Simulation summary

Compound & Symmetry & Theory & Result \\
\hline
ScZrRuGa & P4mm & DFT-r2SCAN & electric field gradient (EFG) V$_{zz}$ at gallium nuclei -0.63 ×10²¹ V/m²; η$_Q$(Ga) 0.00; Ga quadrupolar coupling constant C$_Q$ (absolute value) 2.60 MHz; Ga NQR frequency ν$_{NQR}$ (highest line) 1.30 MHz \\
Ti$_4$RhIr & P4/mmm & DFT-r2SCAN & electric field gradient (EFG) V$_{zz}$ at rhodium nuclei -1.21 ×10²¹ V/m²; η$_Q$(Rh) 0.00 \\
Yb$_2$Pd(BO$_3$)$_2$ & P$\bar{1}$ & DFT-r2SCAN & electric field gradient (EFG) V$_{zz}$ at boron nuclei 2.74 ×10²¹ V/m²; η$_Q$(B) 0.15; B quadrupolar coupling constant C$_Q$ (absolute value) 2.69 MHz; B NQR frequency ν$_{NQR}$ (highest line) 1.35 MHz \\
VCuSb & P4/nmm & DFT-r2SCAN & electric field gradient (EFG) V$_{zz}$ at vanadium nuclei 0.29 ×10²¹ V/m²; η$_Q$(V) 0.00; V quadrupolar coupling constant C$_Q$ (absolute value) 0.367 MHz; V NQR frequency ν$_{NQR}$ (highest line) 0.079 MHz; electric field gradient (EFG) V$_{zz}$ at copper nuclei -0.87 ×10²¹ V/m²; η$_Q$(Cu) 0.00 \\
La5Te5S2 & C2/m & r2SCAN+rVV10 & electric field gradient (EFG) V$_{zz}$ at sulfur nuclei -1.68 ×10²¹ V/m²; η$_Q$(S) 0.56; S quadrupolar coupling constant C$_Q$ (absolute value) 2.83 MHz; S NQR frequency ν$_{NQR}$ (highest line) 1.48 MHz \\
Y$_2$Ni$_4$PdGa$_3$ & P$\bar{4}$m2 & DFT-r2SCAN & electric field gradient (EFG) V$_{zz}$ at yttrium nuclei 3.01 ×10²¹ V/m²; η$_Q$(Y) 0.38; electric field gradient (EFG) V$_{zz}$ at palladium nuclei -2.29 ×10²¹ V/m²; η$_Q$(Pd) 0.00; Pd quadrupolar coupling constant C$_Q$ (absolute value) 36.6 MHz; Pd NQR frequency ν$_{NQR}$ (highest line) 11.0 MHz \\
Y2HfS5 & Pnma & DFT-r2SCAN & electric field gradient (EFG) V$_{zz}$ at yttrium nuclei 3.63 ×10²¹ V/m²; η$_Q$(Y) 0.75; electric field gradient (EFG) V$_{zz}$ at hafnium nuclei -10.8 ×10²¹ V/m²; η$_Q$(Hf) 0.76; Hf quadrupolar coupling constant C$_Q$ (absolute value) 876 MHz; Hf NQR frequency ν$_{NQR}$ (highest line) 176 MHz \\
Y$_2$ReO$_5$ & I4/m & DFT-r2SCAN & electric field gradient (EFG) V$_{zz}$ at yttrium nuclei 3.52 ×10²¹ V/m²; η$_Q$(Y) 0.65; electric field gradient (EFG) V$_{zz}$ at rhenium nuclei 61.5 ×10²¹ V/m²; η$_Q$(Re) 0.00; Re quadrupolar coupling constant C$_Q$ (absolute value) 2885 MHz; Re NQR frequency ν$_{NQR}$ (highest line) 866 MHz \\
La6NSe3S2 & C2/m & r2SCAN+rVV10 & electric field gradient (EFG) V$_{zz}$ at nitrogen nuclei 0.30 ×10²¹ V/m²; η$_Q$(N) 0.59; N quadrupolar coupling constant C$_Q$ (absolute value) 0.147 MHz; N NQR frequency ν$_{NQR}$ (highest line) 0.132 MHz; electric field gradient (EFG) V$_{zz}$ at sulfur nuclei -0.26 ×10²¹ V/m²; η$_Q$(S) 0.09 \\
Yb$_2$MgS$_4$ & Fd$\bar{3}$m & DFT-r2SCAN & electric field gradient (EFG) V$_{zz}$ at magnesium nuclei -0.009 ×10²¹ V/m²; η$_Q$(Mg) 0.17; Mg quadrupolar coupling constant C$_Q$ (absolute value) 0.045 MHz; Mg NQR frequency ν$_{NQR}$ (highest line) 0.013 MHz; electric field gradient (EFG) V$_{zz}$ at sulfur nuclei 1.23 ×10²¹ V/m²; η$_Q$(S) 0.24 \\
YCu$_4$Al$_8$ & I4/mmm & DFT-r2SCAN & electric field gradient (EFG) V$_{zz}$ at copper nuclei -2.08 ×10²¹ V/m²; η$_Q$(Cu) 0.61; Cu quadrupolar coupling constant C$_Q$ (absolute value) 11.1 MHz; Cu NQR frequency ν$_{NQR}$ (highest line) 5.87 MHz \\
LaMg$_2$VN$_4$ & Pmn2$_1$ & DFT-r2SCAN & electric field gradient (EFG) V$_{zz}$ at lanthanum nuclei 8.33 ×10²¹ V/m²; η$_Q$(La) 0.24; La quadrupolar coupling constant C$_Q$ (absolute value) 41.5 MHz; La NQR frequency ν$_{NQR}$ (highest line) 8.84 MHz; electric field gradient (EFG) V$_{zz}$ at magnesium nuclei -0.78 ×10²¹ V/m²; η$_Q$(Mg) 0.90 \\
C$_{19}$H$_{17}$NO$_2$ & P$\bar{1}$ & r2SCAN+rVV10 & electric field gradient (EFG) V$_{zz}$ at nitrogen nuclei -6.27 ×10²¹ V/m²; η$_Q$(N) 0.26; N quadrupolar coupling constant C$_Q$ (absolute value) 3.10 MHz; N NQR frequency ν$_{NQR}$ (highest line) 2.52 MHz \\
Y$_3$Ni$_2$Si$_4$ & C2/m & DFT-r2SCAN & electric field gradient (EFG) V$_{zz}$ at nickel nuclei 2.09 ×10²¹ V/m²; η$_Q$(Ni) 0.38; Ni quadrupolar coupling constant C$_Q$ (absolute value) 8.19 MHz; Ni NQR frequency ν$_{NQR}$ (highest line) 4.19 MHz \\
BaMg2Ag4Zn & R-3m & DFT-r2SCAN & electric field gradient (EFG) V$_{zz}$ at barium nuclei -7.15 ×10²¹ V/m²; η$_Q$(Ba) 0.00; Ba quadrupolar coupling constant C$_Q$ (absolute value) 40.8 MHz; Ba NQR frequency ν$_{NQR}$ (highest line) 20.4 MHz; electric field gradient (EFG) V$_{zz}$ at magnesium nuclei 1.18 ×10²¹ V/m²; η$_Q$(Mg) 0.00 \\
Y$_3$ScAl$_8$ & P3m1 & DFT-r2SCAN & electric field gradient (EFG) V$_{zz}$ at scandium nuclei -0.30 ×10²¹ V/m²; η$_Q$(Sc) 0.00; Sc quadrupolar coupling constant C$_Q$ (absolute value) 1.58 MHz; Sc NQR frequency ν$_{NQR}$ (highest line) 0.339 MHz \\
Ge$_{2}$Pd$_{2}$U & I4/mmm, #139 & DFT-r2SCAN & electric field gradient (EFG) V$_{zz}$ at palladium nuclei -0.92 ×10²¹ V/m²; η$_Q$(Pd) 0.80; Pd quadrupolar coupling constant C$_Q$ (absolute value) 14.6 MHz; Pd NQR frequency ν$_{NQR}$ (highest line) 4.00 MHz; electric field gradient (EFG) V$_{zz}$ at germanium nuclei 5.54 ×10²¹ V/m²; η$_Q$(Ge) 0.19 \\
EuRh$_2$P$_2$ & I4/mmm & DFT-r2SCAN & electric field gradient (EFG) V$_{zz}$ at europium nuclei -3.49 ×10²¹ V/m²; η$_Q$(Eu) 0.00; Eu quadrupolar coupling constant C$_Q$ (absolute value) 76.3 MHz; Eu NQR frequency ν$_{NQR}$ (highest line) 22.9 MHz; electric field gradient (EFG) V$_{zz}$ at rhodium nuclei -1.35 ×10²¹ V/m²; η$_Q$(Rh) 0.00 \\
Sr$_3$AgBi$_3$ & C2/m & r2SCAN+rVV10 & electric field gradient (EFG) V$_{zz}$ at silver nuclei 6.99 ×10²¹ V/m²; η$_Q$(Ag) 0.85 \\
SrFeC & P4/nmm & r2SCAN+rVV10 & electric field gradient (EFG) V$_{zz}$ at carbon nuclei 1.38 ×10²¹ V/m²; η$_Q$(C) 0.00 \\
Rb2Li2CeTe4 & C2/m & r2SCAN+rVV10 & electric field gradient (EFG) V$_{zz}$ at rubidium nuclei -1.31 ×10²¹ V/m²; η$_Q$(Rb) 0.03; Rb quadrupolar coupling constant C$_Q$ (absolute value) 4.23 MHz; Rb NQR frequency ν$_{NQR}$ (highest line) 2.12 MHz; electric field gradient (EFG) V$_{zz}$ at lithium nuclei -0.031 ×10²¹ V/m²; η$_Q$(Li) 0.34 \\
La$_3$AgSiS$_7$ & P6$_3$ & DFT-r2SCAN & electric field gradient (EFG) V$_{zz}$ at silicon nuclei -1.01 ×10²¹ V/m²; η$_Q$(Si) 0.00 \\
LaMnGa$_4$ & Cmcm & DFT-r2SCAN & electric field gradient (EFG) V$_{zz}$ at lanthanum nuclei -4.15 ×10²¹ V/m²; η$_Q$(La) 0.19; La quadrupolar coupling constant C$_Q$ (absolute value) 20.7 MHz; La NQR frequency ν$_{NQR}$ (highest line) 4.41 MHz; electric field gradient (EFG) V$_{zz}$ at manganese nuclei -2.96 ×10²¹ V/m²; η$_Q$(Mn) 0.09 \\
Rh5Ga2Al & Pbam & DFT-r2SCAN & electric field gradient (EFG) V$_{zz}$ at gallium nuclei 3.40 ×10²¹ V/m²; η$_Q$(Ga) 0.33; Ga quadrupolar coupling constant C$_Q$ (absolute value) 14.1 MHz; Ga NQR frequency ν$_{NQR}$ (highest line) 7.16 MHz; electric field gradient (EFG) V$_{zz}$ at aluminum nuclei 1.06 ×10²¹ V/m²; η$_Q$(Al) 0.87 \\